Calculated properties

compound  system  method  remark  result
fluorinated hexagonal wurtzite (P6_3mc) ZnO(10$\bar{1}$0) with 11.9 F/nm²  ligand transfer F* + TiCl4 → Cl* + TiFCl3, which hands Cl to a top Zn atom (originally bonded to 4 F and 1 O), cell area 1.34 nm²  rev-vdW-DF2//r2SCAN+rVV10  r2SCAN+rVV10 missed its lab check on barriers; a higher saddle may lie on the way; a ligand has nearly transferred in the adsorbed state; a lower path may exist; the barrier may be largely the molecule's release from another site; the saddle covers only part of the step; the surface is metastable, as it has a lower form  activation barrier (from the adsorbed state) 0.52 eV
amorphous HfO$_{2}$ surface bearing 6.7 OH groups per nm²  reaction SiMe(NMe2)3 → SiMe(NMe2)2* + NMe2* (SiMe(NMe2)3 = tris(dimethylamino)(methyl)silane), supercell area of 1.19 nm²  optB88-vdW//r2SCAN+rVV10  r2SCAN+rVV10 missed its lab check on barriers; one patch of a glass that a learned potential made  activation barrier (from the adsorbed state) 1.56 eV; transition-state energy (relative to the separated reactants) 0.21 eV
clean (111) surface of platinum  reaction MoCp2H2 → C10H11Mo* + H* (by C-H scission; MoCp2H2 = bis(cyclopentadienyl)dihydridomolybdenum), supercell area of 1.07 nm²  r2SCAN+rVV10  this method missed its lab check on barriers; its electronic state is in doubt; the adsorbed molecule has a nearly broken bond  activation barrier (from the adsorbed state) 0.82 eV
amorphous silicon nitride with 20 at.% incorporated H (SiN:H, simulated as Si$_{44}$N$_{62}$H$_{26}$)  reaction Si-H + H2S → Si-SH + H2 of one molecule with one Si-H bond, for one typical Si–H bond of length 1.48 Å, with Si bound to 2 H and 2 N and the departing H bound to 1 Si  r2SCAN+rVV10  barely checked against measurements; the glass is a bond-switching model; other bonds change too; probably about 0.2 eV too low, to judge by coupled cluster on molecules; includes the molecule's move from another atom, where it may react more easily  activation barrier (from the molecule's lowest state beside the bond) 1.09 eV
bare TiN(100)  reaction H2 → H* + H* (on the surface's metal atoms), 1.16 nm² cell  optB88-vdW//r2SCAN+rVV10  r2SCAN+rVV10 missed its lab check on barriers  activation barrier (from the adsorbed state) 1.26 eV; transition-state energy (relative to the separated reactants) 1.13 eV
H:Si(001)-2×1  reaction SnCl2(g) + H* → SnHCl2* (insertion in a surface bond) at a surface Ge atom next to Ge, simulation cell of area 2.36 nm²  rev-vdW-DF2//r2SCAN+rVV10  not checked against measurements  activation barrier (from the adsorbed state) 1.36 eV; transition-state energy (relative to the separated reactants) 0.74 eV; reverse barrier 1.19 eV; overall barrier (largest rise from any state to a later one) 1.36 eV
hydroxylated (0001) face of α-phase Al$_{2}$O$_{3}$ carrying 15.3 × 10¹⁴ bridging OH/cm²  etch step *Al + *OH + HCl(g) + H2O(g) → *Al-Cl + H2O(g) + H2O(g) (HCl turning OH into H2O, with H2O as the proton's relay), cell area 1.37 nm²  rev-vdW-DF2//r2SCAN+rVV10  not checked against measurements; a barrierless path may exist; a higher saddle may lie on the way; a lower path may exist; the saddle covers only a later part of the step; the saddle may be that of another motion  activation barrier (from the start of the path) 0.93 eV; transition-state energy (relative to the separated reactants) -0.40 eV; overall barrier (largest rise from any state to a later one, desorption included) 1.64 eV
α-cristobalite SiO2(101) with 4.9 F per nm²  etch step (*O)3SiF + HF(g) → (*O)2SiF2 + *OH (HF breaking the Si-O back bond), 1.63 nm² cell  rev-vdW-DF2//r2SCAN+rVV10  r2SCAN+rVV10 missed its lab check on barriers  activation barrier (from the adsorbed state) 1.09 eV; transition-state energy (relative to the separated reactants) 0.90 eV; reverse barrier 0.70 eV; overall barrier (largest rise from any state to a later one) 1.09 eV
a-Si$_{3}$N$_{4}$ with 4.3 NH$_{2}$/nm² and 4.3 NH/nm²  reaction Si(nBu)(OH)3 → C4H11O3Si* + H* (by O-H scission, opening one of the surface's Si-N bonds; Si(nBu)(OH)3 = butyltrihydroxysilane), supercell area of 1.16 nm²  rev-vdW-DF2//r2SCAN+rVV10  r2SCAN+rVV10 missed its lab check on barriers; crowded by its periodic images; its edge-sharing tetrahedra may be unusually reactive; one patch of a glass that a learned potential made; the slab has a lower form  activation barrier (from the adsorbed state) 0.94 eV; transition-state energy (relative to the separated reactants) -0.37 eV
amorphous InGaZnO$_{4}$ with 6.9 OH groups per square nanometer  reaction O-H* + O-MoO2Cl* → (O)2MoO2* + HCl (later ligand exchange; following O-H* + MoO2Cl2 → O-MoO2Cl* + HCl; the grafted Mo is bonded to one O and one OH of the surface), surface supercell of 1.16 nm²  r2SCAN+rVV10  this method missed its lab check on barriers; one patch of a glass that a learned potential made  activation barrier 0.66 eV; reverse barrier (from the adsorbed products) 0.12 eV; overall barrier (largest rise from any state to a later one, desorption included) 1.03 eV
clean (111) surface of copper  reaction IMe → C5H7N2* + H* (by C-H scission; IMe = 1,3-dimethylimidazol-2-ylidene), supercell area of 0.88 nm²  RPBE//r2SCAN+rVV10  r2SCAN+rVV10 missed its lab check on barriers  activation barrier (from the adsorbed state) 1.39 eV; transition-state energy (relative to the separated reactants) 1.03 eV
clean AlN(10$\bar{1}$0) surface  reaction NH3(g) → NH2* + H* (dissociative adsorption; NH2 goes to the Al atom and H to the N atom) at two top atoms that surface each other across a trough (bare Al and bare N), surface supercell of 1.23 nm²  r2SCAN+rVV10  this method missed its lab check on barriers  activation barrier (from the adsorbed state) 0.14 eV; transition-state energy (relative to the separated reactants) -1.81 eV; reverse barrier 0.28 eV
otherwise adsorbate-free GaN(10$\bar{1}$0) surface  reaction In(CH3)3(g) + NH2* → NH(In(CH3)2)* + CH4(g) (exchange with a surface group; the two bonds swap partners) at a surface Ga atom, neighbouring N capped by H, 1.32 nm² simulation cell  rev-vdW-DF2//r2SCAN+rVV10  not checked against measurements; a lower path may exist; other bonds change too  activation barrier (from the start of the path) 2.01 eV; transition-state energy (relative to the separated reactants) 0.25 eV; reverse barrier (from the adsorbed products) 2.46 eV
clean (110) surface of molybdenum  reaction [C5H7O2]* + MoOF4 → F* + [C5H7O2]MoOF3* at a full inhibitor layer of acetylacetone (enol) (bound by Hacac → C5H7O2* + ½ H2; 3.3 per nm²), supercell area of 1.54 nm²  rev-vdW-DF2//r2SCAN+rVV10  not checked against measurements; from a constrained structure, not a true saddle; the adsorbed precursor is ionized, so this holds only at about one per cell  activation barrier (from the adsorbed state) 1.27 eV
BPSG with an atomic ratio B:P:Si = 3:2:14 (modeled as Si$_{28}$B$_{6}$P$_{4}$O$_{75}$)  reaction P-O + H2O → P-OH + H-O of one molecule with one P-O bond, one representative bond, r = 1.56 Å, attacked atom P (neighbors O ×4), leaving atom O (neighbors P ×1, Si ×1, bond angle 147°)  r2SCAN on r2SCAN+rVV10 geometries  barely checked against measurements; the glass is a bond-switching model; other bonds change too; probably about 0.2 eV too low, to judge by coupled cluster on molecules; the highest of 2 saddles; the H passes by way of another atom; includes the molecule's move from another atom, where it may react more easily; a higher saddle may lie on the way  activation barrier (from the molecule's lowest state beside the bond) 1.77 eV
Si(100)-(2×1):H with one H per dimer atom  reaction Si-H* + SiH3Cl → Si-SiH3* + HCl, supercell area of 1.18 nm²  rev-vdW-DF2//r2SCAN+rVV10  r2SCAN+rVV10 missed its lab check on barriers  activation barrier (from the adsorbed state) 1.70 eV; transition-state energy (relative to the separated reactants) 1.44 eV